Crystal & Case & Theory & Remark & Shortest bond from adsorbate F to surface Hf [Å] & Largest change in C-F bond length on adsorption [Å] & Largest change in C-H bond length on adsorption [Å] \\
\hline
CHF3 adsorbed on the fluorinated m-HfO2(-111) surface with a surface F density of 18.3 nm⁻² & intact molecule, surface coverage 0.76 nm^-2 & r2SCAN+rVV10 & the surface is metastable, as it has a lower form & 2.60 & 0.055 & -0.002 \\